Computed values

PBEsol predicts that monoclinic TaTiSi3C5 (space group #8) has a DOS within ~0.2 eV of EF of 0.184 states/eV per atom.
PBEsol predicts that orthorhombic Pt5Ni3 (space group #65) has a DOS within ~0.2 eV of EF of 1.608 states/eV per atom, a spin polarization ratio near the Fermi energy of -41.25 % and a maximum local spin moment of 0.648 Bohr magnetons.
MS-PBEl predicts that hexagonal cerium(III) oxide (remark: doubtful: the cells may be in different spin or electronic states, so their differences needn't come from the stated change) has a DOS within ~0.2 eV of EF of 1.447 states/eV per atom.
OFR2 gives monoclinic In3AlSb4 (space group #10) (+2.4% shear strain between [100] and [010]) a DOS within ~0.2 eV of EF of 0.607 states/eV per atom.